Calculated properties

We ran PBE+D3(BJ) on ZrAsBr (space group P3m1) and found that its atomic volume is 25 Å³ per atom. We ran DFT-PBE on NbVC (space group P3m1) and found that its heat of formation is -0.5 eV per atom. When TaRuCoAl (space group P4mm) is calculated with DFT-PBE, the a-axis lattice constant is 3.107 angstrom, the c lattice constant is 5.843 angstrom, the calculated density is 10.83 g/cm^3, the mean nearest-neighbour distance is 2.619 angstrom and the separation of the closest pair of atoms is 2.608 angstrom. We ran MS2 on Al3As2P (space group I-4m2) (remark: doubtful) and found that its CBM effective mass is 0.33 m_0. We ran MACE-MPA-0+D3(BJ) (machine-learned potential) on a sheet of LiAuI4 (space group P21/c) (1 layer) and found that its cleavage energy is 0.3 J m⁻². When Rb2CaHfSe4 (space group C2/m) is calculated with HSE06@PBE, the computed energy band gap is 1.9 eV. We ran r²SCAN+D3(BJ)-ATM on a (10-10) slab of Ru2B3 (space group P63/mmc) (7.5 Å film) and found that its average DOS within approximately ±0.2 eV of the Fermi level is 0.369 states/eV per atom. When a (10-10) slab of CaCdPb (space group P-62m) (6.7 Å film) is calculated with DFT-PBEsol, the electron work function is 3.4 eV.